| compound | symmetry | case | theory | remark | result |
|---|---|---|---|---|---|
| fluorosilicate glass (SiOF) with 7% F (modelled as Si36F8O68) | - | reaction Si-O + H2O → Si-OH + H-O of one molecule with one Si-O bond, at one 1.62 Å bond picked as typical, with the attacked Si bonded to 4 O, and the leaving O to 2 Si at an angle of 150° to the bond | r2SCAN+rVV10 | not checked against measurements; the glass is a bond-switching model | pre-reaction complex (PRC) formation energy from the free gas molecule and the empty glass host -0.50 eV |
| densified amorphous SiO2 network | - | one Kr atom, bottleneck of one cell, ring = 9 Si + 9 O, d(bottleneck center–nearest atom) = 2.16 Å in the unperturbed host, guest–host d_min = 2.62 Å for Kr···O | r2SCAN+rVV10 | the glass is a bond-switching model | jump length across the barrier 8.4 Å; maximum net host-atom displacement Δr_max for the jump 0.8 Å; E_m of that single hop from its higher-energy site (coarser settings) 1.25 eV; E_m of that single hop from its lower-energy site (coarser settings) 2.74 eV |
| COS adsorbed on bare Ge(100), with buckled dimers (p(2×2)) | - | coverage 0.78 per nm², intact | rev-vdW-DF2//r2SCAN+rVV10 | the same calculation in r2SCAN+rVV10 missed its lab check | energy of adsorption, negative when adsorption is favorable -0.84 eV |
| Si-centred dangling bond with C₃ back-bonds near the nitrogen-incorporated SiO2/4H-SiC polar-face interfaces | - | 0.7 Å into the 4H-SiC from interface 1, the Si face, (0001), of 4H-SiC against nitrided SiO2, total charge +1, reaction: Si-H → bare Si + H in a nearby bond | DFT-r2SCAN | one path at one site in one model; the same calculation in HSE06 missed its lab check | energy of the transition state relative to the neutral passivated site alone and a hole at the valence edge of 4H-SiC 2.84 eV; energy of the final state relative to the neutral passivated site alone and a hole at the valence edge of 4H-SiC 2.73 eV |
| 4H-SiC | - | vanadium incorporated on the Si sublattice next to F at an interstitial site, 4H polytype, charge +1, Cs symmetry, atom: the defect's F, with 1 C and 1 V as neighbours | DFT-r2SCAN | further local modes may be missing | Einstein frequency along the stiffest axis (all other atoms fixed) 776 cm-1; Einstein wavenumber along the intermediate principal axis (all other atoms fixed) 247 cm-1; lowest vibrational wavenumber from the single-atom partial Hessian (all other atoms frozen) 174 cm-1 |
| bixbyite In2O3 | - | Ta incorporated on the In sublattice (TaIn), charge +2, on the In site with 6 O at 2.13 to 2.23 Å, atom: In with 6 O at 2.15 to 2.31 Å, 3.4 Å from the defect | HSE06 ΔSCF on r2SCAN geometries | such values missed their lab check, which had only other elements | In 3d BE shift referenced to the same crystallographic site in the pristine host 0.87 eV; In 3d core-level shift with respect to the site-averaged pristine bulk value 0.82 eV |
| InGaZnO4 | P2/m | F incorporated on the O sublattice next to Li incorporated on the Zn sublattice (FO–LiZn), Ga and Zn ordered in rows, charge +1, spin 1/2, on the O site with 3 In and 1 Zn at a mean 2.12 Å, about Cs symmetry, nucleus: Ga with 5 O at 1.85 to 2.09 Å, 1.97 Å from the atom with the most spin, mean of 2 alike | DD-PBE0 on HSE06 geometries | the isotropic part lacks core polarization | ⁶⁹Ga isotropic hyperfine coupling -66.4 MHz; ⁶⁹Ga anisotropic hyperfine parameter b (A∥ = a + 2b) -1.02 MHz |
| the gas-phase reaction MoF4(OH) → MoF4 + OH | - | - | CCSD(T)//PBE0-D3(BJ) | not checked against measurements | ΔH_diss(298 K) of the bond 331.1 kJ/mol |
| H-passivated Si(001)-(2×1) with rebonded SB step edges | - | reaction GeH4(g) + H* → GeH3* + H2(g) (exchange with a surface group; the molecule's Ge atom gives one of its own H atoms to the leaving group, and takes the surface's) at a surface Si atom that is rebonded to a step, surface cell area 4.73 nm² | transition-state theory on RPBE//r2SCAN+rVV10 | not checked against measurements | base-10 logarithm of the per-site rate (s⁻¹, per free site) of barrier crossing from the gas at 1 Torr and 400 °C -11.0; base-10 logarithm of the per-site rate (s⁻¹, per free site) of barrier crossing from the gas at 1 Torr and 600 °C -7.2; base-10 logarithm of the per-site rate (s⁻¹, per free site) of barrier crossing from the gas at 1 Torr and 800 °C -4.8; base-10 logarithm of the per-site rate (s⁻¹, per free site) of barrier crossing from the gas at 1 Torr and 1000 °C -3.1 |
| isolated neutral Cu–Rb atom pair | - | lowest state identified, atoms colliding head-on, vs. initial relative kinetic energy | scalar-relativistic MP2 | not checked against measurements | classical turning point at 1 eV 1.963 Å; classical turning point at 3 eV 1.780 Å; classical turning point at 10 eV 1.529 Å; classical turning point at 30 eV 1.289 Å; classical turning point at 100 eV 1.023 Å; classical turning point at 300 eV 0.805 Å |
| HfZrO4 | Pc | Cu on Hf's site, polar orthorhombic phase, Hf and Zr in alternate (001) planes, charge -2, spin 1/2, about C1 symmetry, nucleus: O with 1 Cu at 1.99 Å, 1 Hf at 2.08 Å and 1 Zr at 2.09 Å, 1.99 Å from the atom with the most spin, mean of 2 alike | DD-PBE0 on HSE06 geometries | the sign means little, as η is near 1 | e²qQ/h for ¹⁷O -2.62 MHz |
| gas-phase reaction of Mo(CO)5 with CH3OH giving the oxidative-addition product MoH(CH3O)(CO)5 | - | - | ωB97X-D3(BJ) | - | q(Mo) (Hirshfeld, reactant 1) 0.27 e; bond distance d(O–H) (reactant 2, reacting bond) 0.96 Å; O–H Mayer bond order in the second reactant (reacting bond) 0.98; charge on the oxygen centre in the second reactant by Hirshfeld partitioning -0.26 e |
| chlorine substituting for cobalt at the Σ3 (112)[1-10] symmetric tilt grain boundary in fluorite CoSi2 | - | Co-site substitution, d = 1.1 Å from the GB plane, GB area per solute 1.04 nm² | DFT-r2SCAN | not checked against measurements | impurity segregation energy with respect to a substitutional lattice site in bulk CoSi2 (negative if bound) -0.53 eV |
| substitutional P on the Se site in freestanding 1T-HfSe2 monolayer | - | - | DFT-HSE06 | such sites, shapes and spins missed their lab check | total magnetic moment (spin only) in charge state +2 1 Bohr magnetons; shortest P–Se interatomic distance at charge +2 2.37 Å; Bader partial charge on the P atom, cell charge +2 -0.58 e; total magnetic moment (spin only) in charge state +1 0.0 Bohr magnetons; shortest P–Se interatomic distance at charge +1 2.42 Å; Bader partial charge on the P atom, cell charge +1 -0.83 e |
| elementary step *EtCp + *O → *cyclo[C(CHCH3)CHCHCHCH] + *OH over Ru(0001) | - | - | harmonic transition-state theory on r2SCAN+rVV10//rev-vdW-DF2 | the same calculation in rev-vdW-DF2 missed its lab check on barriers | log10 of the forward rate constant in s⁻¹ at 200 °C, per site at unit coverages -0.7; log10 of the forward rate constant in s⁻¹ at 300 °C, per site at unit coverages 1.7; log10 of the forward rate constant in s⁻¹ at 400 °C, per site at unit coverages 3.4; log10 of the reverse rate constant in s⁻¹ at 300 °C, per site at unit coverages 2.6 |
| m-HfO2 | - | O vacancy defect (VO), charge -1, spin 1/2, on the O site with 4 Hf at a mean 2.20 Å, about C1 symmetry, nucleus: Hf with 7 O at 2.04 to 2.26 Å, 5.75 Å from the atom with the most spin | DFT-HSE06 | - | spin density integrated over the atom's Voronoi cell 0.012 electrons; integrated s spin density inside the atomic PAW sphere 0.001 electrons; d-projected spin magnetization within the atom's PAW sphere 0.011 electrons |
| fluorine-passivated α-Al2O3(0001) with 15.3 fluorine atoms per nm² | - | ligand transfer F* + BCl3 → Cl* + BFCl2, which hands Cl to a top Al atom (originally bonded to 3 O and 3 F; already with 2 Cl in place of as many F), surface unit cell of 1.37 nm² | r2SCAN+rVV10 | not checked against measurements; a surface atom is also pulled from its site; the product has a lower form | energy of reaction between the separated reactants and the separated products 1.32 eV; ΔE_des of the gaseous product 0.12 eV |
| (100)-oriented orthorhombic HfO2 on amorphous SiO2 | - | Hf atom (bonded to 8 O at 2.07 to 2.44 Å; 1.1 Å into the orthorhombic HfO2 from the interface) in a stack | DFT-HSE06 | one small model of the interface | IAO atomic charge of hafnium in the electronic ground state 1.64 e |
| gas-phase reaction CdMe2 + HF → CdMeF + CH4 | - | - | ωB97M(2)//PBE0-D3(BJ) | not checked against measurements | ΔH_rxn at 298 K -84.9 kJ/mol |
| baddeleyite (ZrO2) | - | Al incorporated on the Zr sublattice (AlZr), charge 0, spin 1/2, about C1 symmetry, nucleus: Zr with 7 O at 2.03 to 2.34 Å, 2.34 Å from the atom with the most spin | DD-PBE0 on HSE06 geometries | a lower, rearranged state exists | quadrupolar coupling constant of ⁹¹Zr -35.4 MHz; spin density integrated over the atom's Voronoi cell -0.010 electrons |
| amorphous In-Ga-O with In:Ga = 2:1 | - | In atom (bonded to 6 O; 3.80 Å from the defect) at interstitial H (charge +1; as a hydroxyl; nearest metals In at 2.4 Å, In at 2.6 Å, In at 2.7 Å, In at 2.7 Å and Ga at 2.9 Å) | DFT-r2SCAN | such values missed their lab check, which had only other elements; a learned potential made the glass | C_Q (e²qQ/h) of ¹¹⁵In 207 MHz; quadrupole asymmetry parameter η 0.25 |
| the gas-phase ion-pair formation e⁻ + AsOCl → AsO⁺ + Cl⁻ + e⁻ | - | - | r2SCAN-D4//ωB97X-D3(BJ) | not checked against measurements | thermodynamic energy threshold E_thr at 0 K 8.48 eV |
| SiOCN (amorphous, 11 at% H, model formula Si40O40N18C10H14) | - | reaction Si-N + NH3 → Si-NH2 + H-N of one molecule with one Si-N bond, at one 1.75 Å bond picked for a low transition state and for a low product, with the attacked Si bonded to 2 O and 2 N, and the leaving N to 3 Si at angles of 125° and 126° to the bond, with the molecule beside it, before it reacts | r2SCAN+rVV10 | the glass is a bond-switching model | net Bader charge of the silicon atom under attack 3.18 e; partial charge (Bader) on the leaving N -2.29 e; partial charge (Bader) on the molecule's N -1.21 e; Bader charge on the transferred H atom 0.41 e |
| NFBr → NF + Br (gas phase) | - | - | B2GP-PLYP-D3(BJ)//ωB97X-D3(BJ) | not checked against measurements | bond dissociation energy (BDE) at 0 K 1.33 eV |